When N_O in SrCu2O2 (space group I41/amd) (25% N) is calculated with r2SCAN, the length of lattice vector a is 5.477 Å, the c lattice constant is 9.890 Å, the ⟨d_NN⟩ (dopant site, 2-fold coordination) is 1.799 Å and the relative change in mean atomic volume is 1.208 %. We ran PBEsol on F_O in cubic rhenium trioxide (space group Pm-3m) (1 in 24) and found that its length of lattice vector a is 3.775 Å, its ⟨d_NN⟩ (dopant site, 2-fold coordination) is 1.992 Å and its relative change in mean atomic volume is 0.610 %. We ran r2SCAN on F_O (next to 2 Ru) in Ba2HfRuO6 (space group P4/mmm) (8.33% F) (remark: not the ground state) and found that its length of lattice vector a is 4.123 Å, its c lattice constant is 8.187 Å, its ⟨d_NN⟩ (dopant site, 2-fold coordination) is 2.191 Å and its relative change in mean atomic volume is 1.480 %. We ran PBE on Al_Ge in W3Ge2Si4 (space group I4/mmm) (25% Al) and found that its length of lattice vector a is 3.259 Å, its c lattice constant is 24.13 Å, its ⟨d_NN⟩ (dopant site, 10-fold coordination) is 2.685 Å and its relative change in mean atomic volume is -0.156 %. When Ga6PNAs3Sb (space group P1) is calculated with PBE, the length of lattice vector a is 3.958 Å, the b is 7.936 Å and the c lattice constant is 8.786 Å. When N_O (4-fold site) in ordered In0.5Al1.5O3 (space group R3) (16.7% N) is calculated with PBE, the length of lattice vector a is 5.059 Å, the c lattice constant is 13.54 Å, the ⟨d_NN⟩ (dopant site, 4-fold coordination) is 2.039 Å and the relative change in mean atomic volume is 2.432 %. We ran r2SCAN+D3(BJ) on Cl_Te (next to 1 Hf and 2 Ti) in ordered Hf0.5Ti0.5SeTe (space group Pm) (1 in 8) and found that its length of lattice vector a is 6.438 Å, its b is 3.742 Å, its c lattice constant is 6.469 Å, its ⟨d_NN⟩ (dopant site, 3-fold coordination) is 2.644 Å and its relative change in mean atomic volume is -0.958 %. We ran PBEsol on SiC (silicon carbide) (space group C2) and found that its length of lattice vector a is 4.255 Å, its b is 14.06 Å and its c lattice constant is 2.890 Å. We ran PBEsol on Ge_In (next to 1 As and 3 P) in ordered InP0.5As0.5 (space group P3m1) (12.5% Ge) and found that its length of lattice vector a is 4.223 Å, its c lattice constant is 6.832 Å, its ⟨d_NN⟩ (dopant site, 4-fold coordination) is 2.488 Å and its relative change in mean atomic volume is -1.392 %. We ran PBEsol on W3GeSi5 (space group Fmm2) and found that its length of lattice vector a is 4.561 Å, its b is 13.68 Å and its c lattice constant is 7.885 Å. We ran r2SCAN on Fe_Ni in CoNiB (space group Ima2) (1 in 8) and found that its length of lattice vector a is 4.178 Å, its b is 4.979 Å, its c lattice constant is 4.987 Å, its ⟨d_NN⟩ (dopant site, 15-fold coordination) is 2.464 Å and its relative change in mean atomic volume is 0.651 %. When Hf_Ti in TiWC (space group P3m1) (1 in 9) is calculated with r2SCAN, the length of lattice vector a is 3.013 Å, the c lattice constant is 4.846 Å, the ⟨d_NN⟩ (dopant site, 3-fold coordination) is 2.191 Å and the relative change in mean atomic volume is 1.370 %. When HfTa2Nb3N6 (space group Pm) is calculated with r2SCAN, the length of lattice vector a is 2.992 Å, the b is 5.569 Å and the c lattice constant is 7.904 Å. When Ti2CN (space group R-3m) is calculated with LDA, the length of lattice vector a is 2.985 Å and the c lattice constant is 29.26 Å. We ran r2SCAN on Ga_Mg (4-fold site) in Mg2AlN2I (space group I-4m2) (1 in 10) and found that its length of lattice vector a is 3.916 Å, its c lattice constant is 11.45 Å, its ⟨d_NN⟩ (dopant site, 4-fold coordination) is 2.000 Å and its relative change in mean atomic volume is 0.136 %. When InAl5 (space group C2/m) is calculated with PBE (remark: doubtful: the cells may differ in a second way, such as a distortion that only some of them made, so their differences needn't come from the stated change), the length of lattice vector a is 5.199 Å, the b is 8.825 Å and the c lattice constant is 5.093 Å. We ran PBE on Mg3SSe2 (space group P3m1) and found that its length of lattice vector a is 4.164 Å, its c lattice constant is 10.22 Å, its crystallographic density D_x is 2.846 g/cm3, its mean nearest-neighbour distance is 2.526 Å and its smallest interatomic separation is 2.465 Å. We ran PBEsol on N_O in cubic strontium titanate (space group Pm-3m) (1 in 24) and found that its length of lattice vector a is 3.898 Å, its ⟨d_NN⟩ (dopant site, 2-fold coordination) is 1.953 Å and its relative change in mean atomic volume is 0.528 %. When Co_Cr in CuCrGe2O6 (space group R3) (1 in 4) is calculated with PBE, the length of lattice vector a is 5.025 Å, the c lattice constant is 13.97 Å, the ⟨d_NN⟩ (dopant site, 6-fold coordination) is 2.117 Å and the relative change in mean atomic volume is 0.133 %. We ran r2SCAN on Ca_Ba in BaAlSi (space group P-6m2) (1 in 8) and found that its length of lattice vector a is 4.290 Å, its c lattice constant is 5.125 Å, its ⟨d_NN⟩ (dopant site, 12-fold coordination) is 3.507 Å and its relative change in mean atomic volume is -2.260 %. We ran r2SCAN on In substituting for Sn in SnSi3CGe3 (space group Pmm2) (1 in 4) and found that its length of lattice vector a is 3.614 Å, its b is 7.844 Å, its c lattice constant is 5.389 Å, its ⟨d_NN⟩ (dopant site, 4-fold coordination) is 2.622 Å and its relative change in mean atomic volume is -1.321 %. We ran PBE on Co4NiSi10 (space group C2/m) and found that its length of lattice vector a is 6.563 Å, its b is 3.795 Å and its c lattice constant is 15.69 Å. When Al_Pb in PbGe (space group F-43m) (12.5% Al) is calculated with PBEsol, the length of lattice vector a is 6.226 Å, the ⟨d_NN⟩ (dopant site, 4-fold coordination) is 2.528 Å and the relative change in mean atomic volume is -3.906 %. When ordered Pt5TlAs0.5P0.5 (space group Pmmm) is calculated with PBEsol, the length of lattice vector a is 3.988 Å, the b is 7.111 Å and the c lattice constant is 7.977 Å. We ran PBE on N_O (next to 4 Zn) in ordered Mg0.25Cd0.25Zn0.5O (space group R3m) (under +0.75% of biaxial strain in the (0001) plane (on the ordered crystal's own axes), 25% N) and found that its length of lattice vector a is 3.364 Å, its c lattice constant is 33.12 Å, its ⟨d_NN⟩ (dopant site, 4-fold coordination) is 2.020 Å and its relative change in mean atomic volume is 0.181 %. When Bi_Mg in B1 magnesium oxide (1 in 16) is calculated with PBEsol, the length of lattice vector a is 4.320 Å, the ⟨d_NN⟩ (dopant site, 6-fold coordination) is 2.340 Å and the relative change in mean atomic volume is 8.092 %. We ran PBE+D3(BJ) on ordered InSe0.5S0.5 (space group R3m) and found that its length of lattice vector a is 3.956 Å and its c lattice constant is 24.47 Å. We ran PBEsol on GeSi2N4 (space group Cc) and found that its length of lattice vector a is 6.561 Å, its b is 9.359 Å and its c lattice constant is 5.705 Å. When monoclinic gallium oxide is calculated with r2SCAN, the length of lattice vector a is 12.28 Å, the b is 3.048 Å, the c lattice constant is 5.828 Å and the angle β between the conventional lattice vectors a and c is 103.8 °. As measured, it has a = 4.982, c = 13.433 Å (298 K, on the paper's own axes). We ran r2SCAN on Sn_Al in CoAgAl2 (space group P4/mmm) (1 in 16) and found that its length of lattice vector a is 2.888 Å, its c lattice constant is 6.745 Å, its ⟨d_NN⟩ (dopant site, 4-fold coordination) is 2.581 Å and its relative change in mean atomic volume is 2.021 %. When In_Hg in MgCdHgS3 (space group P3m1) (1 in 4) is calculated with r2SCAN, the length of lattice vector a is 4.143 Å, the c lattice constant is 10.10 Å, the ⟨d_NN⟩ (dopant site, 4-fold coordination) is 2.504 Å and the relative change in mean atomic volume is 1.297 %. We ran r2SCAN+D3(BJ) on Hf2ZrSe6 (space group C2/m) and found that its length of lattice vector a is 13.99 Å, its b is 3.765 Å and its c lattice constant is 8.990 Å.